Calculated properties

w-aluminium nitride, H–Be complex (H_{i}–Be_{Al}), charge -1, spin 1/2, about Cs symmetry, nucleus: Al with 4 N at 1.90 to 1.92 Å and 1 H at 1.94 Å, 1.94 Å from the atom with the most spin, mean of 2 alike | DFT-HSE06 (remark: this charge is never the stable one; the isotropic part lacks core polarization) | isotropic ²⁷Al hyperfine coupling a: -16.8 MHz | axial ²⁷Al hyperfine coupling b (A∥ = a + 2b): 1.83 MHz